Simulation summary

Crystal & Case & Method & Lowest zone-center optical phonon frequency (negative if imaginary) [1/cm] \\
\hline
MoS2 & 2D form, -1.5% uniaxial strain along a shortest lattice vector & r2SCAN meta-GGA & 283.7 \\
4H-Ge & +2.25% biaxial strain in the (0001) plane & DFT (PBE) & 45.01 \\